formula & system & theory & remark & reaction energy at infinite separation of the adsorbed species [eV] \\
\hline
H transfer from adsorbed N₂H₄ to adsorbed acac, giving Hacac* + NH₂NH*, on Cu(111) & Hacac: acetylacetone (enol), acac: acetylacetonate & optB88-vdW//rev-vdW-DF2 & not checked against measurements & 0.02 \\